TaCrIrNi [Pmmm] by DFT (LDA) -> formation energy -0.3 eV per atom
MoCo$_5$Al$_2$ [R$\bar{3}$m] by DFT-r2SCAN (remark: doubtful) -> formation energy -0.2 eV per atom
BaAgCl$_6$ [R$\bar{3}$m] by r2SCAN-L (remark: doubtful: it includes the strain energy of another functional's geometry) -> formation energy -1.2 eV per atom
La$_4$GePTe$_2$ [Imma], 62% unlike-species pairs, Imma ordering by MACE-MPA-0 (machine-learned potential) -> formation energy -1.5 eV per atom
vanadium digermanide (VGe$_2$) [I4/mmm] by DFT-HSE06 (remark: doubtful: it includes the strain energy of another functional's geometry) -> formation energy -0.1 eV per atom
BaSbAs [P2$_1$/m] by TM (remark: doubtful: it includes the strain energy of another functional's geometry) -> formation energy -0.9 eV per atom
MoSn$_4$S$_8$Se$_2$ [P3m1] by rev-vdW-DF2 -> formation energy -0.5 eV per atom
CeNiMg$_3$Al [Cmcm] by DFT-r2SCAN (remark: doubtful) -> formation energy -0.1 eV per atom
C14 TiCr$_2$ by PET-OMat-S (machine-learned potential) -> formation energy -0.1 eV per atom
YPt2Ni [P4/mmm] by DFT-r2SCAN -> formation energy -0.8 eV per atom
Hf$_3$Zr$_3$GeSi$_2$ [P$\bar{6}$2m] by PET-OMat-S (machine-learned potential) -> formation energy -0.6 eV per atom
Sn$_2$Pb$_2$HgSe$_5$ [Cm] by SCAN+rVV10 (remark: doubtful: it includes the strain energy of another functional's geometry) -> formation energy -0.4 eV per atom